Calculated properties

PBEsol gives manganese cluster (n = 2) on a bare RuAl(110) substrate (most favorable lying-down configuration) a r_min(Mn-Mn) within the cluster of 3.05 angstrom, a shortest interatomic distance to Ru in the surface of 2.39 angstrom, a net Bader charge of the cluster of 0.64 e, a μ_spin(cluster), Hirshfeld of 8.2 μB and a cluster/support interaction energy with the isolated cluster kept at its adsorbed geometry (positive for attraction) of 7.19 eV.
r2SCAN + one-dimensional multiphonon theory with HSE06 coupling predicts that Cr at the Ti position in anatase (TiO₂) (spin state with total moment 2 μB for defect charge +2 and 1 μB for defect charge +1) (remark: the same atoms are lower as another defect; the spin is unsure; the host also self-traps holes; from an extrapolated curve; such values missed their lab check badly, and real capture can be far faster) has a direct multiphonon-emission cross section for valence-band hole capture at room temperature, q = +1 of 1.5e-18 cm².
PBEsol on HSE06 geometries predicts that Cr at the Hf position in HfZrO₄ (Pc) (polar orthorhombic phase, Hf and Zr in alternate (001) planes, charge 0, spin 1, about C1 symmetry, nucleus: Zr with 7 O at 2.04 to 2.33 Å, 3.34 Å from the atom with the most spin) (remark: hardly checked against measurements for such a metal; the isotropic part lacks core polarization) has an axial hyperfine parameter b of ⁹¹Zr (defined by A∥ = a + 2b) of -0.60 MHz.
harmonic transition-state theory on RPBE//rev-vdW-DF2 predicts that the reaction SiH2I2* → SiHI2* + H* on Si-terminated IrSi(011) (axes b < a < c) precovered with 2.5 CH2CHCH2 per nm² (1.57 nm² cell) has a log10 of the reactive uptake coefficient at 300 °C, excluding site blocking by the layer of -14.8.
RPBE gives interstitial Cu at the (10-11) twin boundary in WC-type TaN (one solute atom per 0.90 nm²) (remark: not checked against measurements) a change in ideal work of separation per segregant atom, Rice-Wang thermodynamic model, segregant at its most favourable site on either fracture surface (negative if embrittling) of -4.31 eV.
RPBE predicts that near-interface regular Si–O bond, a-Y₂O₃ on a-SiO₂ (0.7 Å into the amorphous SiO2 from interface 1, total charge 0, reaction: among the atoms of Si-O + a free H atom, a step that breaks Y-O, Y-O and Si-O and forms Y-O, Y-O, Y-O and O-H) (remark: one path at one site in one model; a more direct path may be much lower; an end point may not be fully relaxed; may include a change elsewhere in the stack; not checked against measurements) has a TS energy vs. the neutral site alone plus a free H atom of 1.23 eV.
PBE0-D3(BJ)/SMD//B3LYP-D4 gives the wet-etch step in which aqueous HF breaks the In-O bond of In(OH)₂(H₂O)-OSn(OH)₃ (cluster model of an IGZO- or ITO-type oxide of In, Ga, Zn or Sn) (3 added explicit waters, c(etchant) = 1 mol/L, via initial addition of the new group to the metal) (remark: this method missed its lab check; the metal has fewer neighbors than in many solids, so may react far more easily than its film; the metal may hold too few waters; ωB97M-V's barriers on metals are below measured ones; forms with a further bridge, which can be much lower, were left out) a base-10 logarithm of the per-bond Eyring rate in s⁻¹ at 25 °C and an etchant concentration of 1 mol L⁻¹ of 5.8.
r2SCAN on r2SCAN+rVV10 geometries predicts that a C atom (bonded to 3 H and B, and to Al of the surface) of intact adsorbed BMe3 on bare α-Al2O3(0001) (coverage 0.73 per nm²) has an atoms-in-molecules (AIM) charge on C in the ground state of -0.80 e, a Bader charge on C in the core-hole state, including the charge of the hole of -1.44 e and an extra electrons in the adsorbate's Bader volumes with the core hole relative to the ground state (overestimate of charge transfer) of 0.13.
harmonic transition-state theory on RPBE//rev-vdW-DF2 gives loss of one H atom from adsorbed SiH₂I₂ to the surface, forming SiHI₂* and H*, on Si-terminated NbSi₂(101̄2) (remark: the barrier may be far too high, as the top wasn't joined to the reactant; it probably has a faster way to split; no saddle, as the path falls straight to the products; further bonds break past the saddle) a log10 of the reverse rate constant in s⁻¹ at 300 °C, per site at unit coverages of 8.5 and a log₁₀ of the surface reaction probability per collision from the gas phase at 300 °C of -3.5.
r2SCAN with a full core hole gives an O atom (neighbours Ga at 2.00 Å (which has 6 O), Zn at 2.02 Å (4 O), In at 2.19 Å (6 O), In at 2.19 Å (5 O)) in amorphous In-Ga-Zn oxide (In:Ga:Zn = 1:2:1) (defect-free, quenched sample 8, 1 eV broadening, energy scale calibrated to ZnO's measured peak) (remark: such values missed their lab check; a learned potential made the glass) a X-ray absorption onset E_onset at the O K edge (0.25 Mb criterion) of 532.13 eV, a center of gravity of the O K-edge absorption from 528 to 548 eV of 538.34 eV, a X-ray absorption peak energy Ep (O K edge, 1st of 4 peaks) of 534.4 eV, a photon energy of O K-edge absorption peak 2 of 4 of 538.2 eV, an O K-edge XAS peak energy E_peak (3rd of 4) of 539.9 eV and a location of the 4th of 4 maxima in the O K-edge absorption cross-section of 546.2 eV.
LDA gives monoclinic (P21/c) HfO2 with Y on 6.25% of the cation sites and W on 3.12% of the cation sites (stress-free, one quasi-random Hf29Y2WO64 cell) (remark: not checked against measurements) a ⟨ε∞⟩ of 5.05.
HSE06 ΔSCF on r2SCAN+rVV10 geometries gives an F atom (bonded to C; one of 6 alike) of intact adsorbed hexafluoroacetylacetone (enol) on hydroxylated m-HfO₂(1̄11) surface with terminal OH, bridging OH and H₂O coverages of 2.3, 2.3 and 2.3 nm⁻² (at a coverage of 0.76/nm²) (remark: its lab check passed, but had no case like this; at best metastable, as a reacted form is lower; a bond of the surface opens) a F 1s core ionization energy (relative to the vacuum level of the surface with no adsorbate, calibrated using one experimental peak) of 692.71 eV.
HSE06 on r2SCAN geometries gives an O atom (bonded to 1 In and 3 Zn; 2.67 Å from the defect) at interstitial H (charge -1; as H on metal; nearest metals Zn at 1.6 Å, Zn at 1.7 Å, Zn at 2.4 Å, Zn at 2.5 Å and In at 3.1 Å) in amorphous In-Zn oxide (In:Zn = 1:5) (remark: such values missed their lab check; a learned potential made the glass; usually not the lowest form at this charge) a nuclear quadrupole coupling constant C_Q of ¹⁷O of 2.95 MHz.
RPBE on rescaled r2SCAN geometries predicts that cleavage on the (101) plane of ZrSi2 (Cmcm) (C49 structure, axes c < a < b, a cut that shares one atomic plane's atoms between the two sides, with Si outermost on one side and Zr and Si on the other) (remark: not checked against measurements; this cut was chosen for its relaxed work, and a flat one may break fewer bonds) has an unrelaxed cleavage energy (total for both faces) of 3.40 J m⁻² and a σ_max of the rigid traction–separation curve (estimated at the r²SCAN peak position) of 23.4 GPa.
r2SCAN with semicore states predicts that a Zn atom (bonded to 4 O at 1.92 to 2.06 Å) in amorphous 2:1:3 indium-gallium-zinc oxide (melt-quench model no. 4, without defects) (remark: such values missed their lab check; a learned potential made the glass) has a ⁶⁷Zn NQCC (C_Q) of 13.6 MHz.
r²SCAN gives As substituting for P at the P core of a 90° Shockley partial in InP (F4̄3m) (Burgers vector 1/6⟨112⟩, line along ⟨110⟩, glide plane (111), core structure: glide set, with the double-period reconstruction, one defect per 16.7 Å of line) (remark: this method missed its lab check in Si) an Eb to the dislocation (q = 0, Eb > 0 attractive) of 0.10 eV.
LAK on r2SCAN geometries predicts that an H atom (neighbours In at 1.79 Å (which has 4 O), In at 2.07 Å (5 O); nearest O at 2.70 and 2.84 Å) at an O vacancy holding two H (charge 0; as two H on metals; the missing O was bonded to 2 In, 1 Ga and 1 Zn; nearest metals In at 2.0 Å, Ga at 2.3 Å, Zn at 2.6 Å, In at 2.6 Å and Zn at 3.5 Å) in InGaZnO₄ (amorphous, low density, 4.75 g/cm³) (remark: such values missed their lab check, which had only other elements; a learned potential made the glass; includes a lasting rearrangement of the glass) has a ²H C_Q of 0.069 MHz and an asymmetry ηQ of the quadrupole coupling tensor of 0.11.
ωB97M-V/SMD//B3LYP-D4 gives the splitting of the silicon model compound SiF₃-SiH₂SiH₃ at the Si-Si bond by the OH⁻ anion in water (3 extra explicit H2O, [etchant] = 1 M, associative pathway) (remark: this method missed its lab check; no saddle was found, so a constrained structure stands in for it) a Gibbs energy of activation Δ‡G for TS1 measured from the isolated reactants (formation of the Si-O bond, 25 °C) of 42.5 kJ/mol.
r²SCAN predicts that the B_i-N_i defect pair in Ru (P6₃/mmc) (supercell: 96 sites, separation: 2.49 Å, shared host neighbors: 3, Ru neighbors: 6 for B, 6 for N) (remark: not checked against measurements; may not be converged with the cell's size) has a binding energy Eb (positive values indicate an attractive interaction) of -0.310 eV.
r²SCAN gives an excess Ti atom in non-crystalline SiO₂ (charge state q = 0, lowest-energy site per supercell, averaged over supercells) (remark: not checked against measurements; a learned potential made the glass) a solution energy relative to bulk Ti of 1.40 eV and a solution energy (atomic Ti reference) of -3.24 eV.
HSE06//r2SCAN+rVV10 predicts that the removal of one surface atom as NH3(g) on (0001) surface of β-Si₃N₄ carrying 6.0 fluorine atoms and 6.0 NH groups per nm², following HF adsorption to a coverage of 5.3 nm⁻² (surface area of 1.50 nm² per cell) (remark: not checked against measurements; a rebuilt layer, which a real surface needn't reach; an upper bound) has a removal energy of the most easily removed site found, with surface species providing any ligands of 0.60 eV.
r2SCAN on PBEsol geometries predicts that Cr randomly substituted for Mo in Mo (Im3̄m) (25.0 per 100 host sites, ferromagnetic initial configuration) (remark: from only two cells; this functional tends to overestimate metals' moments) has a density of states at the Fermi level of 0.57 states/(eV atom).
optB88-vdW//rev-vdW-DF2 gives the reaction Al(dmap)I* → AlI* + dmap* on Al/Cu-terminated θ-CuAl2(101) (dmap: 1-dimethylamino-2-propoxide) (remark: the same calculation in rev-vdW-DF2 missed its lab check) an Ea from the adsorbed reactant of 1.49 eV.
r2SCAN with HSE06 band edges gives Er at the Te position in paratellurite (TeO₂) (each chemical potential set to the energy per atom of the pure element) (remark: not converged with the cell's size; the guest's 4f shell is frozen; not checked against measurements) a defect formation energy E^f for a mid-gap Fermi level of -6.85 eV and a thermodynamically stable charge state at EF = E_VBM + Eg/2 of -1 e.
r²SCAN gives a Ga atom (bonded to 5 O; 3.78 Å from the defect) at an O vacancy (charge 0; the missing O was bonded to 1 In and 2 Ga; nearest metals Ga at 1.6 Å, Ga at 1.6 Å, In at 2.3 Å, Ga at 3.5 Å and Ga at 3.8 Å) in amorphous In-Ga-Zn oxide (In:Ga:Zn = 2:3:1) (remark: such values missed their lab check; a learned potential made the glass) a ⁷¹Ga NMR quadrupolar coupling parameter C_Q of 17.6 MHz and an asymmetry ηQ of the quadrupole coupling tensor of 0.16.
BEEF-vdW on rev-vdW-DF2 geometries predicts that an ordered monolayer of the thiol C6HF5S (R-SH → RS* + H*, R = pentafluorophenyl, H* on a surface anion) on bare monoclinic WO3(001) (remark: this kind of calculation missed its lab check; at one density or more, protons moved, so the layer isn't quite the equation's product) has a coverage Γ with the lowest energy per adsorbed molecule (1.84 or 3.69) of 3.69 molecules/nm².
r2SCAN+rVV10 gives a bilayer of MoSiGeN4 (N-Si-N-Mo-N-Ge-N from the bottom) on WSi2N4 sliding from AbBcBbA BcCaCcB to AbBcBbA CaAbAaC stacking (stacking written from the bottom layer up, anion sites capitalized, lattice mismatch fully accommodated by strain) (remark: not checked against measurements) an interlayer binding energy (in AbBcBbA BcCaCcB stacking) of 26.95 meV/Å², a sliding barrier (out of AbBcBbA BcCaCcB stacking) of 13.46 meV per unit cell, a sliding barrier per area (out of AbBcBbA BcCaCcB stacking) of 1.827 meV/Å², a sliding barrier (out of AbBcBbA CaAbAaC stacking) of 13.40 meV per unit cell and a peak interlayer shear stress (out of AbBcBbA BcCaCcB stacking) of 549 MPa.
DD-r2SCAN predicts that C at the O position in wurtzite ZnO (total magnetic moment 1 μB for q = +3 and 0 μB for q = +2, metastable configuration at q = +3) (remark: one charge is never the lowest (negative U); such barriers missed their lab check, and real ones can be far lower) has a Marcus barrier for conduction-band electron capture by the +3 charge state of 0.16 eV, an Eb,p (classical, CC diagram, q = +2 before capture) of 0.06 eV and a hole capture barrier from Marcus theory (initial charge state +2) of 0.04 eV.
r²SCAN gives an O₂Si-back-bonded Si dangling bond near the SiO₂/Si(111) interface (1.4 Å into the amorphous SiO2 from interface 1, total charge 0, reaction: Si-H + HF → Si-F + H2) (remark: one path at one site in one model; the products have a lower arrangement; not checked against measurements) a reverse activation energy of 1.97 eV and a reaction energy (negative = exothermic) of -0.99 eV.
r²SCAN predicts that an O atom (bonded to 4 In; 3.25 Å from the defect) at an O vacancy with one H 2.2 Å away (charge -1; as H on metal; the missing O was bonded to 2 In and 1 Zn; the metals nearest to the vacant site are In at 1.6 Å, Zn at 1.7 Å, In at 2.4 Å, Ga at 3.3 Å and In at 3.5 Å) in amorphous 3:1:1 indium-gallium-zinc oxide (remark: such values missed their lab check; a learned potential made the glass; it may ionize in a larger cell; metals trap two of the electrons, and in HSE06 such forms are almost never as stable as charge +1) has a nuclear quadrupole coupling constant C_Q of ¹⁷O of 2.15 MHz and an asymmetry ηQ of the quadrupole coupling tensor of 0.86.
PBEsol predicts that Al-doped m-ZrO₂ (P21/c, 12.5% cation substitution, 3.12% of O sites vacant for charge compensation, dopants filling successive cation planes normal to the polar-phase c axis) (fully relaxed Zr₂₈Al₄O₆₂ supercell) (remark: not checked against measurements; the polar phase is strongly distorted; the monoclinic phase is strongly distorted) has an energy relative to the polar orthorhombic Pca2_1 phase of -28.5 meV per formula unit.
PBE0-D3(BJ)//ωB97X-D3(BJ) gives the gas-phase protolysis Ti(NH2)F3 + NH3 → Ti(NH2)2F2 + HF (remark: the same calculation in ωB97M-V missed its lab check on transition metals' reaction enthalpies) an enthalpy change from reactants to products at 298 K of 96.2 kJ/mol.